Computed values

Formula  Space group  Functional  GH [GPa]  E_Hill [GPa]  Elastic modulus C11 [GPa]  Elastic modulus C12 [GPa]  Elastic modulus C13 [GPa]  Elastic modulus C33 [GPa]
ScHfCo2  P4/mmm  PET-OMat-S (machine-learned potential)  59.90  154.9  209.9  86.49  82.32  200.3